First-principles data

HSE06 hybrid DFT gives garnet-type Na₃Fe₃Te₂O₁₂ a theoretical bandgap of 3.99 eV.